## Ca3AgAu2PSb2 (Amm2)
B1WC results
remark: doubtful: it includes the strain energy of another functional's geometry
mixing enthalpy with respect to P-62m Ca3Ag3PSb2 and P-62m Ca3Au3PSb2: -1.965 meV per atom